We ran PBEsol on the (010) surface plane of UAs₂ (uranium diarsenide) (space group #62) (5.7-Å-thick slab) and found that its density of states within about 0.2 eV of the Fermi level is 1.985 states/eV per atom, its spin polarisation near the Fermi level is 97.14 % and its largest spin moment on one atom is 1.424 μB.

We ran PBEsol on a thin film exposing the (001) face of HfGe (~10 Å thick, outermost Ge replaced by Si) and found that its density of states within about 0.2 eV of the Fermi level is 0.311 states/eV per atom.

When the (100) surface plane of LaPdAuGe₂ (space group #129) (6.6-Å-thick slab) is calculated with N12, the density of states within about 0.2 eV of the Fermi level is 0.785 states/eV per atom.

We ran r2SCAN on SrAu6Ge (space group R-3m) and found that its density of states within about 0.2 eV of the Fermi level is 0.317 states/eV per atom.

When the (100) surface of Zn2Cr3O8 (space group C2/m) (9.5 Å film) is calculated with PBEsol, the density of states within about 0.2 eV of the Fermi level is 0.445 states/eV per atom, the spin polarisation near the Fermi level is 100 % and the largest spin moment on one atom is 1.762 μB.

We ran HSE06 on the (110) surface plane of MgNb₂Rh₃ (space group #123) (8.3-Å-thick slab) and found that its density of states within about 0.2 eV of the Fermi level is 0.551 states/eV per atom.

When the (11-20) surface of CaScSe2 (space group R-3m) (7.9 Å film) is calculated with PBEsol, the density of states within about 0.2 eV of the Fermi level is 0.562 states/eV per atom.

When the (100) surface plane of V₅Al₂ (space group #12) (9.1-Å-thick slab) is calculated with OFR2, the density of states within about 0.2 eV of the Fermi level is 0.990 states/eV per atom.

When the (001) surface plane of ScIrAl₂ (space group #63) (14.0-Å-thick slab) is calculated with LDA, the density of states within about 0.2 eV of the Fermi level is 0.551 states/eV per atom.

When PuPt₂Si₂ (space group #129) is calculated with HSE06 (remark: not the ground state), the density of states within about 0.2 eV of the Fermi level is 0.373 states/eV per atom, the spin polarisation near the Fermi level is -2.15 % and the largest spin moment on one atom is 4.929 μB.

When the (112̄0) surface plane of In₂Ga₂PSb₃ (space group #166) (4.0-Å-thick slab) is calculated with r2SCAN, the density of states within about 0.2 eV of the Fermi level is 0.220 states/eV per atom.

We ran PBEsol on the (10-10) surface of CoPdSn2 (space group P-3m1) (6.8 Å film) and found that its density of states within about 0.2 eV of the Fermi level is 0.663 states/eV per atom.

When the (101̄0) surface plane of Pd₂Au₃CuSn₆ (space group #164) (7.2-Å-thick slab) is calculated with PBEsol, the density of states within about 0.2 eV of the Fermi level is 0.515 states/eV per atom.

When the (001) surface plane of SrMg₂Ag (space group #63) (16.9-Å-thick slab) is calculated with HSE06, the density of states within about 0.2 eV of the Fermi level is 0.416 states/eV per atom.

We ran optB86b-vdW on the (100) surface plane of SrPdAl₃ (space group #107) (13.0-Å-thick slab) (remark: doubtful) and found that its density of states within about 0.2 eV of the Fermi level is 0.516 states/eV per atom.

We ran LDA on the (11-20) surface of Ag2GaAl4 (space group R-3m) (7.5 Å film) (remark: doubtful) and found that its density of states within about 0.2 eV of the Fermi level is 0.311 states/eV per atom.